| Formula | Symmetry | Case | Theory | Remark | E_form [eV/atom] |
|---|---|---|---|---|---|
| Cd1 Mg1 S1 Se1 | Pmm2 | - | r2SCAN | doubtful: it includes the strain energy of another functional's geometry | -1.2 |
| Br1 Cs2 Na2 P1 | P4mm | - | MS2 | doubtful: it includes the strain energy of another functional's geometry | -0.8 |
| Ge1 Si1 Ti2 | C2/m | - | LDA | - | -0.5 |
| Ca1 Mn4 O8 | R-3m | - | MS2 | doubtful: it includes the strain energy of another functional's geometry | -2.2 |
| Hg3 Mg1 S2 Te2 | P3m1 | - | PET-OMAD-S (machine-learned potential) | - | -0.4 |
| Ca2 O6 Pb1 Zr1 | Fm-3m | - | PBEsol | - | -2.4 |
| C5 Sn6 | C2/m | - | MACE-MPA-0 (machine-learned potential) | - | 1.1 |
| Li1 O2 W1 | R-3m | - | PBEsol | - | -1.9 |
| K1 Li1 Na2 O2 | I4mm | - | PBEsol | - | -1.3 |
| HfTiVN3 | P-3m1 | P-3m1 order with 33% unlike pairs | PBEsol | - | -1.7 |
| LiAgIn2S4 | I-4 | - | r2SCAN+D3(BJ) | - | -0.9 |
| Cu2 Rh1 Ta1 | P4/mmm | - | r2SCAN | doubtful: it includes the strain energy of another functional's geometry | 0.0 |
| Bi1 Cu1 I1 P1 | R3m | - | PBEsol | - | -0.1 |
| lutetium niobate (LuNbO4) | Pmc21 | - | RPBE | doubtful: it includes the strain energy of another functional's geometry | -2.8 |
| BiScO3 | P4mm | - | PBE | doubtful: it includes the strain energy of another functional's geometry | -2.3 |
| Cd5 S3 Se2 | R3m | - | PBEsol | - | -0.6 |